Calculated properties

[PBE] Zn₂Pb₂TeSe₃ (#42): formation energy = -0.4 eV per atom
[PET-OMAD-S (machine-learned potential)] CdZnTe2 (R-3m): formation energy = -0.2 eV per atom
[PET-OMat-S (machine-learned potential)] HfZrCrN₃ (#156): formation energy = -1.4 eV per atom
[PBE] LiAg2PS4 (I-42m) (remark: doubtful: it includes the strain energy of another functional's geometry): formation energy = -0.4 eV per atom
[PBEsol] NiFeW₄B₄ (#12): formation energy = -0.5 eV per atom
[PET-OMAD-S+D3(BJ) (machine-learned potential)] SnSi5C6 (P3m1): formation energy = 0.0 eV per atom
[SCAN] Au2PdNiSi4 (Pm) (remark: doubtful: it includes the strain energy of another functional's geometry): formation energy = -0.2 eV per atom
[PBE] Co₂TaZr₂Si₃ (#36) (remark: doubtful: it includes the strain energy of another functional's geometry): formation energy = -0.8 eV per atom
[PET-MAD-S 1.6 (machine-learned potential)] PbLiN (#131): formation energy = 0.2 eV per atom
[LAK] Al₃TiC₃ (#194) (remark: doubtful: it includes the strain energy of another functional's geometry): formation energy = -0.4 eV per atom
[PET-OMAD-S (machine-learned potential)] Cd₄La (#139): formation energy = -0.2 eV per atom
[rev-vdW-DF2] HfTiNb2Si4 (Pmmm): formation energy = -0.4 eV per atom
[PBE] Bi₃PdPt₂Lu₃ (#44): formation energy = -0.9 eV per atom
[PET-OMat-S (machine-learned potential)] TaSbSe₅ (#107): formation energy = 0.0 eV per atom
[LDA] CsLiTeO4 (I-4): formation energy = -1.7 eV per atom
[r2SCAN] AuLuGe (#186): formation energy = -0.8 eV per atom
[PBEsol] LuCo6Ge6 (P6/mmm): formation energy = -0.3 eV per atom
[MACE-MPA-0 (machine-learned potential)] TaTlO₄ (#36): formation energy = -2.1 eV per atom
[LDA] CdO, two-dimensional crystal (remark: doubtful): formation energy = -0.8 eV per atom
[SevenNet-0 (machine-learned potential)] PtCoFeTi (#99): formation energy = -0.5 eV per atom
[MACE-MPA-0 (machine-learned potential)] ZrGe₃O₈ (#13), P2/c order with 25% unlike pairs: formation energy = -2.1 eV per atom
[LDA] Ru₄GeSi₃ (#146): formation energy = -0.6 eV per atom
[PBEsol] Al₈CuPtIr₂ (#21): formation energy = -0.5 eV per atom
[PBE] Ag3CuSn2 (Immm): formation energy = 0.1 eV per atom